When the dissociation of adsorbed BH2N(CH3)2 into adsorbed BHN(CH3)2 and H on Mo(321) is calculated with optB88-vdW//rev-vdW-DF2 (remark: not checked against measurements), the ΔE_rxn (species adsorbed separately) is -0.38 eV.
When the decomposition of surface-bound Al(N(CH3)3) to an adsorbed aluminum atom and adsorbed N(CH3)3 on the ruthenium (0001) surface is calculated with RPBE//rev-vdW-DF2 (remark: this method puts whole depositions too far uphill), the ΔE_rxn (species adsorbed separately) is 0.93 eV.
When the reaction O-H* + Ru(PhEt)(Et-chd) → O-Ru(PhEt)(Et-chd·H)* (Ru(PhEt)(Et-chd) = (1-ethyl-1,4-cyclohexadiene)(ethylbenzene)ruthenium) at a full inhibitor layer of butylphosphonic acid (bound by BuPO3H2 + OH* → PC4H10O3* + H2O; 3.4 per nm²), less one molecule per cell, on amorphous SiO2 with 4.1×10¹⁴ OH/cm² (1.45 nm² periodic slab model) is calculated with rev-vdW-DF2//r²SCAN+rVV10 (remark: not checked against measurements; a spectator ligand has slipped on or left its metal; one patch of a glass that a learned potential made; the slab has a lower form), the ΔEr for forming the adsorbed products from the non-interacting reactants is 1.14 eV.
When the dissociation of adsorbed SiHCl3 into adsorbed SiHCl2 and Cl on Rh(211) is calculated with r²SCAN+rVV10//rev-vdW-DF2 (remark: not checked against measurements; the slab's lower magnetic state isn't used), the ΔE_rxn (species adsorbed separately) is -2.15 eV.
When the reaction NH2* + H* → NH* + H2(g) (elimination from an adsorbed fragment; the group's H leaves with the other site's H) at two neighbouring top atoms (Al-NH2 and Al-H) on AlN(0001) with H background coverage around the reaction site (θ(H) = 3/4, in-plane cell area 1.00 nm²) is calculated with HSE06-D3(BJ)//r²SCAN+rVV10 (remark: not checked against measurements; the surface rearranged as it relaxed), the reaction energy including product desorption is 1.05 eV, the ΔE(ads. products), pre-desorption reaction energy is 0.66 eV and the desorption energy of the gaseous product is 0.40 eV.
When the reaction Si-H* + SiMe3(NMe2) → Si-NMe2* + SiHMe3 (SiMe3(NMe2) = (dimethylamino)trimethylsilane) on Si(100)-(2×1) with one Si–NH2 and one Si–H per dimer and all Si–NH2 sites along the same edge of the row (1.18 nm² periodic slab model) is calculated with HSE06-D3(BJ)//r²SCAN+rVV10 (remark: not checked against measurements), the ΔEr for forming the adsorbed products from the non-interacting reactants is -0.35 eV, the ΔEr for non-interacting reactants going to non-interacting products is -0.01 eV and the desorption energy of the gaseous by-product is 0.35 eV.
When CHCHC* → CHC* + CH* on Ir(211) is calculated with optB88-vdW//rev-vdW-DF2 (remark: not checked against measurements), the ΔE_rxn (species adsorbed separately) is -0.10 eV.
We ran HSE06-D3(BJ)//r²SCAN+rVV10 on the etch step (*N)3Si(NH2) + H2O(g) → (*N)2Si(NH2)(OH) + *NH (H2O breaking the Si-N back bond) on amorphous Si3N4 with 4.3 NH2 and 4.3 NH per nm² (at the Si that starts bonded to N at 1.73, N at 1.73, N at 1.79 and N at 1.79 Å, whose 1.79 Å bond breaks, 1.16 nm² cell) (remark: not checked against measurements; its edge-sharing tetrahedra may be unusually reactive; one patch of a glass that a learned potential made; one site of one small amorphous model; the surface is metastable, as it has a lower form) and found that its energy change on forming the product from the separated reactants is -1.45 eV.